When H2 on O-precovered Ir(111) (9.7 O/nm²) (A = 1.03 nm²) is calculated with rev-vdW-DF2 (remark: the search may have missed a lower arrangement of the layer), the intramolecular H–H bond length of the adsorbed species is 0.75 Å.